{"formula": "α-cristobalite SiO2(101) with 4.9 single silanols per nm²", "case": "etch step (*O)3SiF + HF(g) + H2O(g) → (*O)2SiF2 + *OH + H2O(g) (HF breaking the Si-O back bond, with H2O as the proton's relay; biaxially strained by +2%), 1.70 nm² cell", "xc": "r2SCAN+rVV10", "remark": "not checked against measurements", "simultaneous adsorption energy of both reactant molecules (below zero when bound) [eV]": -1.35, "ΣE(isolated products) − ΣE(isolated reactants) [eV]": -0.17, "reaction energy from separated reactants to separated products at the most favorable site found [eV]": -0.45, "adsorbed product complex energy with respect to the isolated reactants [eV]": -0.75}
{"formula": "Si0.5Ge0.5(100)-(2×1), with one H on each dimer atom", "case": "etch step (*Ge)2(*GeH)SiF + HF(g) + H2O(g) → (*Ge)(*GeH)SiF2 + *GeH + H2O(g) (HF breaking the Si-Ge back bond, with H2O as the proton's relay), at the Si that starts bonded to F at 1.61, Ge at 2.38, Ge at 2.39 and Ge at 2.45 Å, whose 2.39 Å bond breaks, 1.22 nm² cell", "xc": "HSE06-D3(BJ)//r2SCAN+rVV10", "remark": "not checked against measurements; one random arrangement of the alloy", "simultaneous adsorption energy of both reactant molecules (below zero when bound) [eV]": -0.81, "ΣE(isolated products) − ΣE(isolated reactants) [eV]": -0.63, "adsorbed product complex energy with respect to the isolated reactants [eV]": -0.94, "E_des of the gaseous product [eV]": 0.31}
{"formula": "β-Si3N4(0001) with 6.0 NH2 and 6.0 NH per nm²", "case": "etch step (*N)2(*NH)Ti(NH2) + HF(g) + H2O(g) → (*N)2(*NH)TiF + H2O(g) + NH3(g) (HF replacing NH2, with H2O as the proton's relay; Ti in place of the reacting Si atom), 1.50 nm² cell", "xc": "HSE06-D3(BJ)//r2SCAN+rVV10 with a ωB97M-V cluster correction", "remark": "not checked against measurements; a proton is already shared or passed in the adsorbed state", "simultaneous adsorption energy of both reactant molecules (below zero when bound) [eV]": -1.57}
{"formula": "Ge(111):H (1 H per top Ge)", "case": "etch step (*Ge)SiHF2 + HF(g) + H2O(g) → *GeH + H2O(g) + SiHF3(g) (HF breaking the last Si-Ge back bond, with H2O as the proton's relay), 1.25 nm² cell", "xc": "r2SCAN+rVV10", "remark": "not checked against measurements", "simultaneous adsorption energy of both reactant molecules (below zero when bound) [eV]": -0.86}
{"formula": "Si(111) surface with each topmost Si atom capped by a single CH3", "case": "etch step (*Si)3Si(CH3) + HF(g) + HF(g) → (*Si)3SiF + CH4(g) + HF(g) (HF replacing CH3, with a second HF as the proton's relay), 1.15 nm² cell", "xc": "rev-vdW-DF2//r2SCAN+rVV10", "remark": "not checked against measurements", "simultaneous adsorption energy of both reactant molecules (below zero when bound) [eV]": -0.47, "ΣE(isolated products) − ΣE(isolated reactants) [eV]": -1.35, "adsorbed product complex energy with respect to the isolated reactants [eV]": -1.78, "total desorption energy of the two gaseous products [eV]": 0.42}
{"formula": "GaAs(100) (2×2) with As-dimer termination, one H on each dimer", "case": "etch step *Ga + *AsH + HCl(g) + H2O(g) → *Ga-Cl + *AsH-H + H2O(g) (HCl splitting its H-Cl bond over Ga and AsH, with H2O as the proton's relay), 1.28 nm² cell", "xc": "ωB97M-V//r2SCAN+rVV10", "remark": "not checked against measurements", "joint adsorption energy of both molecules prior to reaction, with negative values for bound states [eV]": -0.69, "energy change of reaction, separated reactants to products after desorption [eV]": -0.72, "final-state energy before desorption, relative to the separated reactants [eV]": -1.10, "energy change on desorption of the gaseous product [eV]": 0.38}